Computed values

Compound & Symmetry & System & Theory & Remark & Result \\
\hline
ottemannite (Sn$_{2}$S$_{3}$) & - & +1% strain applied along the [010] axis & HSE06 & - & minimum optical phonon frequency ω$_{min}$ at the Γ point (imaginary modes negative) 23.04 cm^-1 \\
AlScGe$_{2}$O$_{7}$ & #5 & - & r²SCAN+rVV10 & - & electron effective mass m* 0.44 mₑ \\
Zn$_{6}$TiO$_{8}$ & #225 & - & r²SCAN & without LO-TO splitting & highest phonon wavenumber at q = 0 (without LO–TO splitting) 631 cm^-1 \\
CaGe2O5 & P-1 & - & PBEsol & without LO-TO splitting & highest phonon wavenumber at q = 0 (without LO–TO splitting) 840 cm^-1 \\
BaSrBi2O2S3 & Cm & - & PBEsol & - & bulk elastic modulus 48 GPa \\
CaAsPN$_{4}$ & #9 & - & r²SCAN & - & hole effective mass (harmonic mean over directions) 1.657 mₑ; maximum phonon frequency at Γ (simulation cell) 1058 cm^-1; mixing energy relative to CaP$_{2}$N$_{4}$ and CaAs$_{2}$N$_{4}$ in the Cc structure 11.55 meV/atom \\
LuZnPO & #166 & - & PBEsol & - & calculated band gap E$_{g}$ 0.9 eV \\
Ti2AlN & P63/mmc & -0.5% biaxial strain in the (0001) plane & HSE06 & without LO-TO splitting & highest phonon wavenumber at q = 0 (without LO–TO splitting) 625 cm^-1 \\
BaPO$_{3}$ & #160 & - & r²SCAN & without LO-TO splitting & highest phonon wavenumber at q = 0 (without LO–TO splitting) 1267 cm^-1 \\
PbH2CdO2Cl2 & P3m1 & - & WC & - & minimum optical phonon frequency ω$_{min}$ at the Γ point (imaginary modes negative) 38.31 cm^-1 \\
BaMgCu & #129 & - & HISS & - & minimum optical phonon frequency ω$_{min}$ at the Γ point (imaginary modes negative) 42.75 cm^-1 \\
SrAgCuZn & #160 & - & PET-OMAD-S (machine-learned potential) & - & ΔH$_{f}$ -0.1 eV/atom \\
RhNi$_{2}$Al$_{3}$ & #123 & - & r²SCAN & - & c-axis resistivity scaling figure of merit (ρ$_{0λ}$) 9.811 10⁻¹⁶ Ω m² \\
NbNi$_{2}$ & #227 & - & HSE06 & - & N(E) within ~0.2 eV of E$_{F}$ 1.397 states/eV per atom \\
Zr$_{3}$PdPt$_{2}$Zn$_{3}$In$_{3}$ & #44 & - & PET-OMAD-S (machine-learned potential) & - & G$_{VRH}$ 27.23 GPa; polycrystalline Young's modulus (Hill) 76.30 GPa; maximum phonon frequency at Γ (simulation cell) 205.1 cm^-1; mixing energy relative to ZrPtZnIn and ZrPdZnIn in the F$\bar{4}$3m structure -2.356 meV/atom; ν$_{VRH}$ 0.401; aggregate compressional wave velocity V$_{P}$ 3.984 km/s \\
Sc$_{2}$HfIr$_{2}$ & #164 & +2.25% strain applied along the [11$\bar{2}$0] axis & PET-MAD-S 1.6 (machine-learned potential) & - & minimum optical phonon frequency ω$_{min}$ at the Γ point (imaginary modes negative) 112.3 cm^-1 \\